- spinel magnesium scandium selenide in Fd3̄m, #227, (111) surface plane: r2SCAN+rVV10 surface energy per unit area 0.8 J/m2